Computed values

Crystal	Symmetry	Method	Remark	Result
BNbO₄	I4̄, tetragonal	r²SCAN	doubtful	mh* (harmonic average over directions) 2.092 m_e
LiSnGaF₆	P312, trigonal	PBEsol	-	mh* (harmonic average over directions) 1.024 m_e; polycrystalline shear modulus in the Voigt-Reuss-Hill approximation 23.03 GPa; Young's modulus (Voigt–Reuss–Hill average) 61.55 GPa; C11 93.03 GPa; C12 46.37 GPa
NaAgTl2S2Se2	C2	HSE06	-	mh* (harmonic average over directions) 0.376 m_e
BaSrLa₂I₁₀	C2, monoclinic	r2SCAN+D3(BJ)	-	mh* (harmonic average over directions) 0.694 m_e
KBeSb	P6̄m2, hexagonal	r²SCAN	-	mh* (harmonic average over directions) 0.300 m_e
MgSeO₄ (magnesium selenate)	Pmn2₁, orthorhombic	PBEsol	-	mh* (harmonic average over directions) 2.357 m_e; polycrystalline shear modulus in the Voigt-Reuss-Hill approximation 40.39 GPa; Young's modulus (Voigt–Reuss–Hill average) 101.8 GPa; relative energy vs. the Cmcm polymorph 35.89 meV per atom; Voigt-Reuss-Hill Poisson ratio ν_VRH 0.260
Lu₂MoO₆	I4̄2m, tetragonal	r²SCAN	doubtful	mh* (harmonic average over directions) 2.097 m_e
MgSiF₆ (magnesium hexafluorosilicate)	Fm3̄m, cubic	r²SCAN	doubtful	mh* (harmonic average over directions) 2.791 m_e